First-principles data

Mo2WC3 (R32) was studied in GGA-PBEsol (remark: doubtful: it includes the strain energy of another functional's geometry), where its energy of mixing from WC and MoC in the P-6m2 structure equals -0.611 meV/atom.